Computed values

crystal & space group & system & theory & remark & work function [eV] & measured \\
\hline
TaSe2 & - & Cl_Se in a sheet, Cl doping level: 7.14% & PBEsol & doubtful & 5.37 & - \\
IrNiGe2 & P21/m & (010) surface, 7.2 Å film & PW91 & - & 4.51 & - \\
TiNbO4 & - & (010) film, t_film ≈ 10 Å, surface ∥ parent {110}_tet & PW91 & - & 4.06 & - \\
WN & P63mc & (10-10) face, 10.0 Å thick layer & PBE & - & 4.95 & WN (phase not stated): work function 5 eV \\